| Formula | Symmetry | Case | Functional | Remark | Substitution energy [eV] |
|---|---|---|---|---|---|
| orthorhombic rubidium potassium gold arsenide RbKAuAs | Ama2 | Cd at the Au position, 1 in every 8 substituted | DFT (LDA) | doubtful: it includes the strain energy of another functional's geometry | 0.9 |
| tetragonal intermetallic Ba5Ag | P4/mmm | Mg at the Ag position, 1 in every 4 substituted | MS-PBEl | - | 0.5 |